{"compound": "amorphous InGaZnO4 (cooled at 3 K/ps)", "system": "O atom (bonded to 2 Ga and 1 Zn; 2.60 Å from the defect) at interstitial H (charge -1; as H on metal; nearest metals Ga at 1.7 Å, Zn at 1.8 Å, Ga at 2.5 Å, In at 2.9 Å and In at 3.2 Å)", "method": "LAK on r2SCAN geometries", "remark": "such values missed their lab check; a learned potential made the glass; usually not the lowest form at this charge", "C_Q(¹⁷O) [MHz]": -2.94}